the aqueous oxidation of the Si-Ge bond of SiH2(GeH3)-GeH3 (a cluster model of SiGe) by HO2⁻, 4 further explicit waters, etchant at 1 mol/L, multistep oxidation | ωB97M-V/SMD//B3LYP-D4 (remark: this method missed its lab check) | electronic energy of the pre-reaction complex with respect to the separated reactants -24.6 kJ mol⁻¹ | TS1 electronic energy relative to the free reactants (Si-O bond forms) -21.3 kJ mol⁻¹ | ΔE_elec of the intermediate (adduct) vs. separated reactants -35.1 kJ mol⁻¹ | relative electronic energy of TS2 (Ge-O forming, Si-Ge breaking, O-O breaking, H transfer) vs. separated reactants 1.2 kJ mol⁻¹ | electronic energy of the post-reactive complex measured from the reactants at infinite separation -472.4 kJ mol⁻¹
the gas-phase reaction Mo(MeCp)(CO)(NO) + SiH3NHSiH3 → MoH(N(SiH3)2)(MeCp)(CO)(NO), second reactant: a molecular model of an imide bridge; surface modeled: silicon nitride | PW6B95-D3(BJ)//ωB97X-D3(BJ) (remark: not checked against measurements; the path may end in a higher isomer of the product) | enthalpy of reaction at 298 K -88.0 kJ mol⁻¹
V_Ga near the interface of SiO₂ on polar GaN surfaces, 3.3 Å into the GaN from interface 1, the Ga face, (0001), of GaN against SiO2, at a site bonded to 4 N | HSE (remark: one site in one model; a metastable level; the defect moves or rebonds away from this site; this method missed its lab check) | E_t − E_v (+3/0), GaN 0.81 eV
amorphous In-Ga-Zn oxide (In:Ga:Zn = 2:1:1), O atom (bonded to 3 In and 1 Zn; 3.29 Å from the defect) at an O vacancy with one H 2.6 Å away (charge -1; as H on metal; the missing O was bonded to 1 In, 1 Ga and 2 Zn; the metals nearest to the vacant site are Ga at 1.6 Å, In at 1.7 Å, Zn at 2.2 Å, Zn at 2.3 Å and Zn at 3.6 Å) | r²SCAN (remark: not checked against measurements; a learned potential made the glass; metals trap two of the electrons, and in HSE06 such forms are almost never as stable as charge +1; without the cell's charged background, about 0.2 eV higher per unit of positive charge; with the core hole its sign may differ) | initial-state oxygen 1s core-electron binding energy minus its mean value in the film without defects -0.32 eV | initial-state oxygen 1s core-electron binding energy minus that of the same atom without the defect -0.06 eV
reaction of H₃PO₄ with Si(OH)₃–OSi(OH)₂F (model compound for SiO₂) that cleaves the Si–O linkage in aqueous solution, 3 further explicit waters, etchant at 1 mol/L, associative path | PBE0-D3(BJ)/SMD//B3LYP-D4 (remark: this method missed its lab check; in ωB97M-V/SMD it lies below a neighboring minimum, so is no barrier from that side) | G_rel of the 2nd TS (H transfer, 25 °C, reference: reactants at infinite separation) 45.0 kJ mol⁻¹
a-Ga-Zn-O (cation ratio Ga:Zn = 5:1), O atom (bonded to 3 Ga; 3.25 Å from the defect) at interstitial H (charge -1; as a hydroxyl; nearest metals Zn at 2.3 Å, Ga at 2.3 Å, Ga at 2.4 Å, Ga at 2.7 Å and Ga at 3.0 Å) | r²SCAN (remark: not checked against measurements; a learned potential made the glass; metals trap two of the electrons; includes a lasting rearrangement of the glass; without the cell's charged background, about 0.2 eV higher per unit of positive charge; with the core hole its sign may differ) | initial-state oxygen 1s core-electron binding energy minus its mean value in the film without defects -0.46 eV | initial-state oxygen 1s core-electron binding energy minus that of the same atom without the defect -0.10 eV
Li at an Ta site in a-Ir₄₅Ta₅₅, mean over sites | r²SCAN (remark: not checked against measurements; a learned potential made the glass; only 2 sites gave a value) | E_sub (vs. bulk Li and bulk Ta) 0.86 eV
aqueous cleavage of the Si-O bond of Si(OSiH3)2(O⁻)-OSiH3 (a cluster model of SiO2 in an alkali) by H3PO4, 3 further explicit waters, etchant at 1 mol/L, associative path | PBE0-D3(BJ)/SMD//B3LYP-D4 (remark: this method missed its lab check) | relative Gibbs energy of the pre-reactive complex (25 °C, separated reactants as zero) -49.3 kJ mol⁻¹ | ΔG‡(TS1) vs. separated reactants (Si–O formation, 25 °C) -10.0 kJ mol⁻¹ | ΔG(separated reactants → intermediate adduct) at 25 °C -23.0 kJ mol⁻¹ | ΔG(separated reactants → TS2) for Si–O bond cleavage with transfer of hydrogen at 25 °C 9.7 kJ mol⁻¹ | Gibbs energy ΔG of the post-reactive complex relative to the reactants at infinite separation (25 °C) -47.0 kJ mol⁻¹
bare (010)-oriented β-Ga₂O₃ surface, N atom (in C4H12N2Si; bonded to 2 C and Si, and to Ga of the surface) of reacted SiH(NMe2)3 (split into C4H12N2Si (on Ga and O), H (on Ga) and C2H6N (on Ga)), coverage 0.73 per nm² | r2SCAN ΔSCF on r2SCAN+rVV10 geometries (remark: its lab check passed, but had no case like this; the surface is metastable, as it has a lower form; other products may be lower) | N 1s binding energy (referenced to the vacuum level of the adsorbate-free surface, calibrated to one measured line) 405.60 eV
rhombohedral lanthanum aluminum oxide (R3̄c, #167), Ta atom occupying a La lattice site (Ta_La) | r²SCAN | nearest-neighbour Ta–O distance, charge state -1 2.11 Å | displacement of Ta from the lattice site in charge state -1 0.89 Å
a-In-Ga-O (cation ratio In:Ga = 2:1), O atom (bonded to 1 In and 2 Ga; 2.89 Å from the defect) at an O vacancy holding two H (charge 0; as two H on metals; the missing O was bonded to 1 In and 2 Ga; nearest metals Ga at 1.9 Å, Ga at 2.0 Å, In at 2.5 Å, In at 3.1 Å and In at 3.3 Å) | r²SCAN (remark: not checked against measurements; a learned potential made the glass; with the core hole its sign may differ) | initial-state oxygen 1s core-electron binding energy minus its mean value in the film without defects -0.21 eV | initial-state oxygen 1s core-electron binding energy minus that of the same atom without the defect 0.13 eV
cubic SrTiO3 (Pm-3m), interstitial Mo | r²SCAN (remark: the spin is unsure; a lower state may be missing) | no. of unpaired e⁻ (charge +4) 2
an extra O atom in amorphous Ta39Al14N47, mean over cells, without zero-point energy | RPBE on rescaled r2SCAN geometries (remark: not checked against measurements; a most stable site has a host atom moved to another place, and a lower one may have been missed; a lower path may have been missed; an unconverged hop may be higher; the glass itself settled at a site, which makes this unsure; for H in metallic glasses such barriers are mostly above the measured ones; a learned potential made the glass) | activation barrier for diffusion 2.44 eV
CHCCHCCF₂ on θ-CuAl₂(101), Al/Cu termination | RPBE//rev-vdW-DF2 (remark: the same calculation in rev-vdW-DF2 missed its lab check) | adsorption energy E_ads (negative = bound) -1.79 eV | E_f [CH₄(g)/HF(g)/H₂(g) reference] 9.91 eV
4H-carborundum, complex of a vanadium atom occupying a Si lattice site and antisite C on the Si sublattice, 4H polytype, charge -1, spin 1, on the quasi-cubic site of Si and the quasi-cubic site of Si, about C1 symmetry, nucleus: Si with 4 C at 1.85 to 1.91 Å, 3.17 Å from the atom with the most spin | r2SCAN on HSE06 geometries | Voronoi spin population of the atom 0.010 electrons
Si(OH)₃–CH₃ + F⁻(aq) (Si–C cleavage, low-k OSG cluster model), 6 further explicit waters, etchant at 1 mol/L, associative path | ωB97M-V/SMD//B3LYP-D4 (remark: this method missed its lab check) | relative Gibbs energy of the pre-reactive complex (25 °C, separated reactants as zero) 9.4 kJ mol⁻¹ | ΔG‡(TS1) vs. separated reactants (Si–F formation, 25 °C) 45.9 kJ mol⁻¹ | ΔG(separated reactants → intermediate adduct) at 25 °C 40.5 kJ mol⁻¹ | Gibbs free energy of TS2 (Si–C bond cleavage with H transfer) relative to the separated reactants at 25 °C 153.3 kJ mol⁻¹ | Gibbs energy ΔG of the post-reactive complex relative to the reactants at infinite separation (25 °C) -77.2 kJ mol⁻¹
Si (elemental silicon), complex of substitutional Zn and substitutional Sn (Zn_Si–Sn_Si), net spin 0 μB at charge 0 and 1 μB at charge -1 | DD-r2SCAN (remark: such values missed their lab check) | PL FWHM (0 K, electron capture, initial charge 0) 0.11 eV | emission FWHM at 0 K for hole capture in charge state -1 0.10 eV
amorphous In-Ga oxide (In:Ga = 1:5), O atom (bonded to 1 In and 2 Ga; 3.95 Å from the defect) at interstitial H (charge -1; as a hydroxyl; nearest metals Ga at 2.5 Å, Ga at 2.6 Å, Ga at 2.8 Å, Ga at 3.0 Å and Ga at 3.2 Å) | r²SCAN (remark: such values missed their lab check; a learned potential made the glass; metals trap two of the electrons, and in HSE06 such forms are almost never as stable as charge +1; includes a lasting rearrangement of the glass) | ¹⁷O QCC (C_Q) 5.90 MHz | quadrupolar asymmetry parameter η_Q 0.55
pristine C54 TiSi₂(001), F atom (bonded to Ti of the surface; one of 3 alike) of reacted ClF3 (split into Cl (on Ti) and 3 × F (on Ti)), coverage 0.64 per nm² | PBEsol ΔSCF on r2SCAN+rVV10 geometries (remark: not checked against measurements; the thin slab distorts; the surface is metastable, as it has a lower form; other products may be lower) | ΔE_B(F 1s) + Φ(adsorbate-free surface), relative to the average over 3 F bonded to Cl in gaseous ClF₃ -5.57 eV
monoclinic hafnium dioxide, complex of a Nb atom occupying a Hf lattice site and an Al atom occupying a Hf lattice site (Nb_Hf–Al_Hf), charge 0, atom: Nb with 7 O at 1.93 to 2.31 Å, part of the defect | r2SCAN ΔSCF (remark: such values missed their lab check, which had only other elements) | Nb 3d core-level binding energy shift relative to substitutional Nb on the Hf site in charge state +1 -0.45 eV | Nb 3d initial-state CLS vs. Nb_Hf (q = +1) -0.47 eV | final-state relaxation contribution to the Nb 3d BE shift (reference: Nb on the Hf sublattice at charge +1) 0.02 eV
AuAl₂ (gold dialuminide) (Fm3̄m, #225), fluorite-type structure, in shear on (111) along [11-2], other stresses relaxed | RPBE (remark: not checked against measurements; in r2SCAN an instability sets in before the peak) | shear strain (engineering) at peak stress 24.5 %
a-In-Ga-O (cation ratio In:Ga = 1:1), hydroxyl's O at interstitial H (charge +1) | HSE06 on r2SCAN geometries (remark: such values missed their lab check; a learned potential made the glass; some sites include a lasting rearrangement of the glass) | size of the quadrupole coupling C_Q of ¹⁷O, mean over the 5 sites where it's bonded to 3 In 4.88 MHz | ¹⁷O C_Q magnitude (mean of the 9 sites with 1 In and 1 Ga neighbors) 5.99 MHz
reaction Al(C2H5)3* → Al(C2H5)2* + C2H5* on Al-terminated γ-TiAl(110) precovered with 8.8 Cl per nm², 1.37 nm² cell | rev-vdW-DF2 (remark: this method missed its lab check on clean surfaces' barriers; the surface itself rearranges; counts from the reactant's rearranged layer; the top may be too high, as its layer is in a higher form than the reactant's; the search may have missed a lower arrangement of the layer; may include a further rebuilding of the surface; the layer is metastable; it binds differently on the clean surface) | difference in gas-referenced transition-state energy between the covered and clean surfaces (covered − clean) 0.88 eV
pristine (0001) facet of Re, ordered monolayer of the phosphonic acid C4H11O3P (R-PO(OH)2 → RPO3H* + ½ H2, R = butyl), 4.36 molecules per nm², 2 per cell | rev-vdW-DF2 (remark: this kind of calculation missed its lab check) | monolayer height, measured from the uncoated surface's highest atom to the molecules' highest atom with H omitted 7.2 Å